{"compound": "Al₃Ga₂In₃N₇P", "space_group": "Cm, monoclinic", "method": "vdW-DF", "enthalpy of mixing ΔH_mix from the Cm end members In₃Ga₂Al₃P₈ and In₃Ga₂Al₃N₈ [meV per atom]": 66.78}